Simulation summary

At the r2SCAN+rVV10 level, the etch step (*O)2SiF2 + HCl(g) → (*O)SiClF2 + *OH (HCl breaking the Si-O back bond) on amorphous SiO2 with 4.1 × 10¹⁴ F atoms/cm² (at the Si atom initially bonded to two F (1.56, 1.58 Å) and two O (1.60, 1.61 Å), 1.61 Å bond cleaved, 1.45 nm² surface cell) (remark: one patch of a glass that a learned potential made; one site of one small amorphous model; the surface is metastable, as it has a lower form; charges from the smooth valence density) shows a total Bader charge Q of the gas-derived atoms in the TS structure of -0.02 e and a q_Bader summed over the atoms from the gas (adsorbed product state) of -0.05 e.